{"formula": "α-cristobalite SiO2(101) with 2.4 OSiMe3 and 2.4 OH per nm²", "case": "surface O atom (bonded to H and Si, and to Si of the adsorbate; 3.3 Å below the adsorbate-free surface's top heavy atom) beside intact adsorbed SiH2, coverage 0.61 per nm²", "xc": "r2SCAN+rVV10", "remark": "one of several forms of this termination; at best metastable, as a reacted form is lower", "internuclear distance of the oxygen-hydrogen bond [Å]": 0.97, "internuclear distance of the oxygen-silicon bond [Å]": 1.68, "surface–adsorbate O–Si bond length [Å]": 2.00}
{"formula": "amorphous HfO2 with 6.7 OH per nm²", "case": "band of the Hf-Cl stretch of Cl bonded to Hf (mixed with the antisymmetric Hf-O stretch of OH bonded to two Hf; one mode per cell) at the reacting site after the step O-H* + HfCl4 → O-HfCl3* + HCl, 1.2 nm² cell", "xc": "r2SCAN+rVV10", "remark": "one small patch, and a learned potential made the glass; the product may have lower forms; less sure, as it couples to atoms that were held", "share of the assigned vibration in the band [%]": 63}
{"formula": "originally bare rutile-type GeO2(110) slab with 2.8 O nm⁻² removed and 2 F added in place of each", "case": "in-plane supercell area: 1.07 nm2", "xc": "r2SCAN+rVV10", "remark": "sensitive to the slab's thickness", "mean QTAIM (Bader) atomic charge in the starting surface, surface Ge subsequently bonded to 1 added F [e]": 2.54, "post-modification mean Bader charge of surface Ge bound to 1 added F [e]": 2.61, "average backbond length to O before the modification for surface Ge bound to 1 of the added F (intact backbonds only) [Å]": 1.907, "mean d(Ge–O) of intact back bonds, post-modification, surface Ge with 1 added F [Å]": 1.900}
{"formula": "H-decorated Σ9 (114)[1-10] symmetric tilt grain boundary in fcc Rh", "case": "interstitially segregated, 0.82 solute atoms per square nanometre", "xc": "r²SCAN", "smallest distance between an hydrogen atom and any rhodium atom [Å]": 1.82, "Bader partial charge on the H solute [e]": -0.12, "GB expansion along the plane normal, referenced to the clean GB [Å]": 0.01}